First-principles data

Formula & Space group & System & Method & Remark & Fault energy [mJ/m²] \\
\hline
WSi$_2$ & I4/mmm & (110) stacking fault, displacement vector 1/4[1$\bar{1}$1] & PBEsol on r2SCAN geometries & the same calculation in r2SCAN missed its lab check & 472 \\